Relaxed structures from a DFT study of the aqueous cleavage of the Si-O bond of Si(OSiH3)2(OH)-OH (a cluster model of SiO2) by OH⁻; 3 further explicit waters

They can include metastable forms and fragments. Learned potentials proposed many of the starting structures.

The reactants' complex (15 H, 8 O and 3 Si atoms, charge -1, singlet), relaxed in B3LYP-D4 in a continuum of water:
26
pbc="F F F"
O 0.517 0.321 1.52
Si -0.797 0.023 0.691
O -0.616 -1.335 -0.25
Si -0.936 -1.889 -1.76
O -2.118 -0.294 1.631
Si -3.181 -1.503 1.954
O -1.284 1.253 -0.295
O 0.831 2.737 -1.176
O 1.511 2.752 1.509
O 2.744 -0.493 0.409
O 2.383 0.605 -2.054
H 2.75 -1.462 0.41
H -2.338 -1.594 -2.151
H -0.025 -1.262 -2.751
H -0.723 -3.356 -1.769
H -2.507 -2.62 2.662
H -3.78 -2.026 0.701
H -4.252 -0.954 2.819
H -0.558 1.816 -0.67
H 1.399 2.019 -1.545
H 1.138 1.815 1.561
H 2.456 2.661 1.698
H 1.88 -0.229 0.862
H 2.528 0.144 -1.186
H 1.809 0.008 -2.559
H 1.172 2.866 -0.259

The products' complex (15 H, 8 O and 3 Si atoms, charge -1, singlet), relaxed in B3LYP-D4 in a continuum of water:
26
pbc="F F F"
O 1.288 0.406 -1.272
Si -0.327 0.153 -1.047
O -1.023 0.689 -2.447
Si -1.932 1.944 -2.992
O -0.857 1.21 0.113
Si -0.454 2.363 1.202
O 1.154 -3.178 -0.589
O -0.714 -1.339 -0.683
O -1.04 -1.743 1.886
O 2.75 -1.148 0.429
O 1.287 -0.609 2.717
H 1.884 -0.104 -0.666
H -3.29 1.908 -2.394
H -2.044 1.822 -4.465
H -1.296 3.243 -2.653
H 1.019 2.522 1.29
H -1.055 3.658 0.795
H -0.986 1.989 2.535
H 0.42 -2.49 -0.688
H -0.967 -1.577 0.891
H -1.819 -1.244 2.172
H 0.415 -1.022 2.479
H 2.293 -0.962 1.284
H 1.392 -3.432 -1.492
H 1.591 -1.093 3.499
H 2.309 -1.966 0.096

An intermediate (15 H, 8 O and 3 Si atoms, charge -1, singlet), relaxed in B3LYP-D4 in a continuum of water:
26
pbc="F F F"
O 1.455 0.067 0.875
Si 0.173 0.651 -0.069
O 0.87 -0.134 -1.496
Si 0.379 -1.169 -2.648
O 0.265 2.154 -0.831
Si 0.897 2.582 -2.287
O -0.467 1.425 1.391
O -0.804 -2.9 0.852
O -1.478 0.134 3.496
O 0.623 -1.621 2.936
O -1.226 -0.297 -0.252
H 2.052 -0.476 0.34
H -0.895 -0.758 -3.298
H 0.193 -2.552 -2.13
H 1.424 -1.222 -3.706
H 0.711 4.052 -2.404
H 2.349 2.294 -2.383
H 0.197 1.947 -3.432
H -0.908 2.264 1.203
H -0.302 -2.578 1.633
H -2.33 -0.243 3.23
H -1.158 0.642 2.696
H 1.01 -1.022 2.257
H -0.139 -1.097 3.275
H -0.984 -2.075 0.356
H -1.908 -0.068 0.396
